When TbAuIn(10-10) surface [#189] (terminated by half a layer of TbAuIn, with In beneath) is calculated with r2SCAN, the work function is 4.0 eV.
When the (101) surface of MoCr2MnAl2 [P4mm] (ending in CrMn over 2 Al) is calculated with r2SCAN, the work function is 3.6 eV.
We ran r2SCAN on SrRh2As2(103) surface [#139] (Rh-terminated, with As beneath) and found that its work function is 3.9 eV.
We ran r2SCAN+rVV10 on Ag2ZnGeTe4(110) surface [#82] (Te-terminated, with AgZn beneath) and found that its work function is 5.6 eV.
When La3Pd2CuIn3(0001) surface [#189] (Pd2In3-terminated, with La3Cu beneath) is calculated with r2SCAN, the work function is 4.2 eV.
When the (001) surface of CuMo3S4 [P-1] (ending in Cu over S) is calculated with r2SCAN, the work function is 5.1 eV.
We ran r2SCAN on Mg2CoIr5B2(001) surface [#127] (Mg2CoB2-terminated, with 5 Ir beneath) and found that its work function is 3.2 eV.
We ran r2SCAN on CaCuRhO4(110) surface [#74] (terminated by half a layer of Ca, with 2 O beneath) and found that its work function is 3.9 eV.
When the (10-11) surface of Nb3VS6 [P6322] (ending in S over S, Nb, S, S, Nb, S, S, Nb, S and V) is calculated with r2SCAN, the work function is 5.1 eV.
When PtPb3Bi(210) surface [#136] (terminated by half a layer of Pb, with Bi, half a layer of Pb, Pt, Pb, Pb, Pb and 2 Pb beneath) is calculated with r2SCAN+rVV10, the work function is 3.9 eV.
We ran r2SCAN on the (100) surface of Nb3Cr3N [Fd-3m] (ending in half a plane of Cr2N2 over 2 Cr) and found that its work function is 4.1 eV.
We ran r2SCAN on the (110) surface of A15 Nb3Al [Pm-3n] (ending in Al over Nb) and found that its work function is 4.6 eV.
We ran r2SCAN on La2PdPtZn4(102) surface [#38] (La-terminated, with La, Zn and Pt beneath) and found that its work function is 2.3 eV.
When Cu3Si(101) surface [#139] (Cu-terminated, with Cu and Si beneath) is calculated with r2SCAN, the work function is 4.3 eV.
We ran r2SCAN on BiMn7O12(11-1) surface [#8] (terminated by 2 O, with O and Bi beneath) and found that its work function is 4.8 eV.
When MgRh3Al2(001) surface [#123] (Mg-terminated, with Rh beneath) is calculated with r2SCAN, the work function is 2.6 eV.